Computed values

When Ga2In2S3Se (#160) is calculated with r2SCAN+rVV10 (remark: doubtful: it includes the strain energy of another functional's geometry), the formation enthalpy is -0.72 eV per atom.

We ran r2SCAN meta-GGA on Cd3Hg2S2Te3 (#44) and found that its formation enthalpy is -0.46 eV per atom.

We ran DFT (PBEsol) on AlInN4Sc2 (#12) and found that its formation enthalpy is -1.25 eV per atom.

We ran WC on B4NbV4 (#87) (remark: doubtful: it includes the strain energy of another functional's geometry) and found that its formation enthalpy is -0.39 eV per atom.

When BZr (#63) is calculated with r2SCAN meta-GGA, the formation enthalpy is -0.74 eV per atom.

We ran DFT-LDA on H2InCl5 (P1) and found that its formation enthalpy is -1.03 eV per atom.

When HgO3Pb (#161) is calculated with r2SCAN meta-GGA, the formation enthalpy is -0.71 eV per atom.

We ran vdW-DF-C09 on Au5Mn (#65) (remark: doubtful: it includes the strain energy of another functional's geometry) and found that its formation enthalpy is 0.01 eV per atom.